Calculated properties

r2SCAN+U run on Ni2 O4 Zn1 [I41/a] finished: magnetic moment = 0.29 μB/atom
r2SCAN+rVV10 run on Cr1 Te8 Zr3 [R-3m] finished: magnetic moment = 0.00 μB/atom
DFT (r2SCAN) run on Nb3 Ti4 [I4/mmm] finished: magnetic moment = 0.00 μB/atom
r2SCAN+U run on Ba1 Mo2 O16 P4 [P21/c] finished: magnetic moment = 0.00 μB/atom
DFT (r2SCAN) run on Co2 Ta1 Y1 [P4/mmm] finished: magnetic moment = 0.00 μB/atom
DFT (r2SCAN) run on Cs3Gd(PO4)2 [P21] finished: magnetic moment = 0.50 μB/atom
DFT (r2SCAN) run on As1 Cu1 Na1 O4 [P21/c] finished: magnetic moment = 0.00 μB/atom
DFT (r2SCAN) run on In1 Ti4 Zr1 [Cmmm] finished: magnetic moment = 0.00 μB/atom
r2SCAN+U run on Cr1 Li5 Mn2 O8 [C2/m] finished: magnetic moment = 0.00 μB/atom
DFT (r2SCAN) run on Ba2 K3 O6 Os1 [C2/m] finished: magnetic moment = 0.00 μB/atom
DFT (r2SCAN) run on Ni1 Sc6 Si2 [P-62m] finished: magnetic moment = 0.35 μB/atom
DFT (r2SCAN) run on Ir4 Mn1 Ti3 [P4/mmm] finished: magnetic moment = 0.75 μB/atom
DFT (r2SCAN) run on O8 Ra3 Tc2 [R-3m] finished: magnetic moment = 0.00 μB/atom
r2SCAN+U run on CuMnRuO6 [P-31c] finished: magnetic moment = 0.44 μB/atom
r2SCAN+rVV10 run on Zr3Bi2 [Pnma] finished: magnetic moment = 0.00 μB/atom
DFT (r2SCAN) run on Fe1 Mg3 Pt4 [P4/mmm] finished: magnetic moment = 0.00 μB/atom